Simulation summary

At the DFT (PBEsol) level, Pb2CuZnO4 (space group P4/mmm) shows an E_f of -0.9 eV/atom.
At the DFT (PBEsol) level, MgZrTiO5 (magnesium zirconium titanium oxide) (space group Cmc21, no. 36) shows an E_f of -3.2 eV/atom.
Experiment gives NiSi2 (Fm-3m) a formation enthalpy of -87 kJ/mol, or -0.3 eV/atom. At the r2SCAN+rVV10 level, NiSi2 (nickel disilicide) (space group Pnnm, no. 58) shows an E_f of -0.2 eV/atom.
According to r2SCAN meta-GGA, ordered Hf0.25Zr0.25Ti0.5Ge0.5Si1.5 (space group C2, no. 5) has an E_f of -0.5 eV/atom.
According to revTPSS, Cd4Zn2Al intermetallic (space group I4/mmm, no. 139) (remark: doubtful: it includes the strain energy of another functional's geometry) has an E_f of 0.2 eV/atom.
At the HSE06 hybrid DFT level, ordered Zn0.25Cd0.75Sb2 (space group P1, no. 1) shows an E_f of -0.1 eV/atom.
At the r2SCAN meta-GGA level, Ag6InSb (silver indium antimonide) (space group P-6m2, no. 187) shows an E_f of 0.0 eV/atom.
According to MS1, Ba2SrPd6Sn3 intermetallic (space group C2/m, no. 12) (remark: doubtful: it includes the strain energy of another functional's geometry) has an E_f of -0.7 eV/atom.
At the r2SCAN meta-GGA level, LiBC (space group P-6m2) shows an E_f of -0.5 eV/atom.
According to mBEEF, MgCaSrAsP (space group Cmc21, no. 36) has an E_f of -1.2 eV/atom.
According to DFT (PBEsol), Sr2MgCrO6 (strontium magnesium chromium oxide) (space group I4/m, no. 87) has an E_f of -2.5 eV/atom.
According to r2SCAN meta-GGA, Hg4Mg2Se5S (space group Cm, no. 8) has an E_f of -0.7 eV/atom.
At the HSE06 hybrid DFT level, Sr2AlNbO6 (strontium aluminum niobate) (space group Fm-3m, no. 225) shows an E_f of -3.2 eV/atom.
At the MACE-MPA-0 (machine-learned potential) level, Nb2AuC (niobium gold carbide) (space group R-3m, no. 166) shows an E_f of -0.4 eV/atom.
At the PET-OMat-S (machine-learned potential) level, Sc3RuCu2 intermetallic (space group P4/mmm, no. 123) shows an E_f of -0.4 eV/atom.
At the WC level, ordered MgAs0.5P1.5 (space group C2, no. 5) (remark: doubtful: it includes the strain energy of another functional's geometry) shows an E_f of -0.4 eV/atom.